Computed values

Gd2O2Se [P-3m1] (+1.5% uniaxial strain along [0001]) was studied in WC, where its net spin moment equals 2.80 μB/atom.

BeCe2As2Te [P-6m2] (at 3 GPa) was studied in DFT-PBEsol, where its net spin moment equals 0.32 μB/atom.

Within revPBE, Sc2Fe17C3 [R-3m] is found to have a net spin moment of 1.36 μB/atom.

Within DFT-r2SCAN, Li7Mn4CoO12 [C2] (remark: not the ground state) is found to have a net spin moment of 0.58 μB/atom.

Within DFT-PBEsol, TiCo [P4/nmm] is found to have a net spin moment of 0.51 μB/atom.

CaAgCoF6 [P-31c] was studied in PBE+U, where its net spin moment equals 0.44 μB/atom.

Within DFT-HSE06, Sr2RuSnO6 [P4/mmm] (at 5 GPa) is found to have a net spin moment of 0.20 μB/atom.

KNaNiF4 [Fmm2] was studied in DFT-r2SCAN, where its net spin moment equals 0.00 μB/atom.

Mn2NiAuBi2 [R3m] was studied in LAK, where its net spin moment equals 1.51 μB/atom.

Within DFT-PBEsol, ScFe6Ge6 [P6/mmm] (spins ferromagnetic) is found to have a net spin moment of 0.85 μB/atom.

Within TPSS, Sr2MnVO6 [Fm-3m] (remark: doubtful) is found to have a net spin moment of 0.20 μB/atom.

Within DFT-PBEsol, murdochite-type Mg6MnO8 is found to have a net spin moment of 0.20 μB/atom.

Within MS2, a sheet of NiO is found to have a net spin moment of 0.60 μB/atom.

Within DFT-PBEsol, Fe8Co7Ni [P4/mmm] (at 9 GPa) (remark: doubtful) is found to have a net spin moment of 1.65 μB/atom.

Within DFT (LDA), MoVS2Se2 [P3m1] is found to have a net spin moment of 0.08 μB/atom.

Within DFT-PBEsol, Mn3Fe5 [Cmm2] (at 9 GPa) is found to have a net spin moment of 1.53 μB/atom.